Task: estimate the ωB97M-V//ωB97X-D3(BJ) result for the gas-phase dissociative electron attachment e⁻ + Li(MeCp) → Li⁻ + MeCp (remark: not checked against measurements).
Answer: Eth (thermochemical, 0 K) 3.07 eV